ScZn$_2$Ge in P4/mmm, tetragonal by r2SCAN, harmonic → RMS displacement of Ge along one axis at 298 K (r2SCAN) 0.0844 Å